With DFT-r2SCAN, we obtain for RuPdAlGa (Pmmm) an E<sub>form</sub> of -0.71 eV atom⁻¹.